crystal & case & method & remark & segregation energy from its most stable form, off the lattice sites beside an empty Si site, in bulk TiSi2 (negative if bound) [eV] \\
\hline
C54 TiSi2(001)/3C-SiC(111) (Si-terminated) coincidence interface with C at a substitutional Si site & Si-site substitution at 0.6 Å from the interface plane, 0.59 nm² of interface per solute atom, supercell of 3:7 surface unit cells, rotated 10.7°, strain on SiC 1.6% and 1%, cell setting with a shortest and c longest & DFT-r2SCAN & not checked against measurements; an idealized interface, with no sites tried inside the SiC; the solute relaxes over 1 Å off that site & -1.77 \\